Computed values

PBEsol run on In2AlBP4 [Amm2] finished: softest optical mode frequency at q = 0 (negative if unstable) = 53.24 cm^-1
r2SCAN run on Ba2GaTaO6 [Fm-3m] finished: softest optical mode frequency at q = 0 (negative if unstable) = 131.9 cm^-1, orientation-averaged phonon thermal conductivity at room temperature = 7.697 W m-1 K-1, average lattice thermal conductivity of the isotopically pure crystal at room temperature = 7.727 W m-1 K-1
r2SCAN run on Cu3PS4 [Pmn21], (001) plane strained biaxially by +0.8% finished: softest optical mode frequency at q = 0 (negative if unstable) = 67.74 cm^-1, mean electronic dielectric constant ε_∞ = 8.643, mean long-wavelength refractive index = 2.940
PBEsol run on ZrTaSn2S8 [C2/m] finished: softest optical mode frequency at q = 0 (negative if unstable) = -47.32 cm^-1
HSE06 run on InSnSb [P3m1], uniaxial strain ∥ [0001]: +1.5% finished: softest optical mode frequency at q = 0 (negative if unstable) = 69.71 cm^-1
r2SCAN run on W [Pm-3n], +2.4% biaxial strain in the (110) plane finished: softest optical mode frequency at q = 0 (negative if unstable) = 90.39 cm^-1
CAM-B3LYP run on MgZrIrAl [F-43m] finished: softest optical mode frequency at q = 0 (negative if unstable) = 156.7 cm^-1
PBEsol run on ScHOSe [P21/m], at the lattice parameters of YHOSe finished: softest optical mode frequency at q = 0 (negative if unstable) = 79.51 cm^-1, mean electronic dielectric constant ε_∞ = 6.914, mean long-wavelength refractive index = 2.630
r2SCAN run on LuZrTi2P2 [I4mm] finished: softest optical mode frequency at q = 0 (negative if unstable) = 128.6 cm^-1
HSE06 run on CrB-type YSi finished: softest optical mode frequency at q = 0 (negative if unstable) = 154.6 cm^-1
r²SCAN+D3(BJ) run on CuSiO3 [Pmma] (remark: not the ground state; doubtful) finished: softest optical mode frequency at q = 0 (negative if unstable) = 44.97 cm^-1
r2SCAN run on ordered Ba0.5Sr0.5Te [P4/mmm] finished: softest optical mode frequency at q = 0 (negative if unstable) = 45.03 cm^-1, orientation-averaged phonon thermal conductivity at room temperature = 5.670 W m-1 K-1, lattice thermal conductivity perpendicular to the c axis at room temperature = 5.870 W m-1 K-1, c-axis lattice thermal conductivity at room temperature = 5.271 W m-1 K-1, average lattice thermal conductivity of the isotopically pure crystal at room temperature = 5.806 W m-1 K-1
r2SCAN run on Ge4SnSSe4 [R3m] (remark: doubtful: it relaxed to a cell whose proportions differ from the given one's by over 8%) finished: softest optical mode frequency at q = 0 (negative if unstable) = 34.81 cm^-1
HSE06 run on VRuCo2 [P4/mmm] finished: softest optical mode frequency at q = 0 (negative if unstable) = 183.4 cm^-1
PET-OMAD-S+D3(BJ) (machine-learned potential) run on As2SSe2 [C2/m] finished: softest optical mode frequency at q = 0 (negative if unstable) = 61.71 cm^-1
MACE-MPA-0 (machine-learned potential) run on MgSc2HfO6 [R-3] finished: softest optical mode frequency at q = 0 (negative if unstable) = 132.8 cm^-1
SevenNet-0 (machine-learned potential) run on MgY2F8 [C2/m] finished: softest optical mode frequency at q = 0 (negative if unstable) = 104.6 cm^-1
MACE-MPA-0 (machine-learned potential) run on TiNbAl [P63/mmc], [11-20], [1-100] shear strain component = +1.2% finished: softest optical mode frequency at q = 0 (negative if unstable) = 88.74 cm^-1
rev-vdW-DF2 run on RbScO2 [P63/mmc], P = 6 GPa finished: softest optical mode frequency at q = 0 (negative if unstable) = 79.41 cm^-1
PBEsol run on TlZnF3 [Pm-3m] finished: softest optical mode frequency at q = 0 (negative if unstable) = 73.76 cm^-1, mean electronic dielectric constant ε_∞ = 3.547, orientation-averaged phonon thermal conductivity at room temperature = 1.670 W m-1 K-1, average lattice thermal conductivity of the isotopically pure crystal at room temperature = 1.675 W m-1 K-1, mean long-wavelength refractive index = 1.883, optical anisotropy Δn (n_e − n_o) = 0.000
PBEsol run on AgAlO2 [P63/mmc] finished: softest optical mode frequency at q = 0 (negative if unstable) = 51.77 cm^-1, mean electronic dielectric constant ε_∞ = 6.026, mean long-wavelength refractive index = 2.455, optical anisotropy Δn (n_e − n_o) = -0.171
PBEsol run on LaInSe2 [P21] (remark: doubtful: it relaxed to a cell whose proportions differ from the given one's by over 8%) finished: softest optical mode frequency at q = 0 (negative if unstable) = 27.60 cm^-1
PET-OMat-S+D3(BJ) (machine-learned potential) run on MgCdZn4S6 [Pmm2] finished: softest optical mode frequency at q = 0 (negative if unstable) = 43.11 cm^-1, orientation-averaged phonon thermal conductivity at room temperature = 10.49 W m-1 K-1, average lattice thermal conductivity of the isotopically pure crystal at room temperature = 11.00 W m-1 K-1
PBEsol run on ordered Cu2Te0.5Se2.5 [I4/m] finished: softest optical mode frequency at q = 0 (negative if unstable) = 65.24 cm^-1
r2SCAN run on Sc2HfNbGe2 [P-4m2], at the lattice parameters of Sc2TiNbGe2 finished: softest optical mode frequency at q = 0 (negative if unstable) = 127.0 cm^-1
HSE06 run on TaRhNiCu [I-4m2] finished: softest optical mode frequency at q = 0 (negative if unstable) = 143.5 cm^-1
r2SCAN run on BaMgAg2Al2 [P-3m1] finished: softest optical mode frequency at q = 0 (negative if unstable) = 69.14 cm^-1
rev-vdW-DF2 run on GeI2 [R-3m] finished: softest optical mode frequency at q = 0 (negative if unstable) = 71.00 cm^-1, orientation-averaged phonon thermal conductivity at room temperature = 1.495 W m-1 K-1, lattice thermal conductivity perpendicular to the c axis at room temperature = 1.970 W m-1 K-1, c-axis lattice thermal conductivity at room temperature = 0.546 W m-1 K-1, average lattice thermal conductivity of the isotopically pure crystal at room temperature = 1.499 W m-1 K-1
r2SCAN run on V2GeO [R3m] finished: softest optical mode frequency at q = 0 (negative if unstable) = 79.71 cm^-1
r2SCAN run on BiAlTe3 [P21/m] finished: softest optical mode frequency at q = 0 (negative if unstable) = 17.67 cm^-1
PET-OMAD-S (machine-learned potential) run on ZrRhNiCu [Pmmm], uniaxial strain ∥ [001]: +4.5% finished: softest optical mode frequency at q = 0 (negative if unstable) = 130.5 cm^-1
PBEsol run on MnBeGeSiAs4 [I-4] finished: softest optical mode frequency at q = 0 (negative if unstable) = 81.62 cm^-1